DFT results

r2SCAN on r2SCAN+rVV10 geometries run on pristine W(110), surface W atom (bonded to 10 W, and to N of the adsorbate; 0.2 Å above the adsorbate-free surface's top heavy atom; one of 3 alike) beside intact adsorbed SiH(NMe2)3, coverage 0.88 per nm² (remark: at best metastable, as a reacted form is lower) finished: Bader charge on W in the ground state = 0.27 e, Q_Bader of W (final state, incl. core-hole charge) = -0.34 e, full span of initial-state W 4f7/2 XPS shifts within the set of like atoms (highest − lowest) = 0.14 eV
PBEsol on HSE06 geometries run on A-La2O3, Ge atom occupying a La lattice site, charge 0, spin 1/2, about C3v symmetry, nucleus: La with 7 O at 2.39 to 2.74 Å, 5.78 Å from the atom with the most spin, mean of 3 alike (remark: this charge is never the stable one; the isotropic part lacks core polarization) finished: ¹³⁹La isotropic hyperfine coupling constant = 9.27 MHz, anisotropic ¹³⁹La hyperfine coupling constant b (A∥ = a + 2b) = 0.50 MHz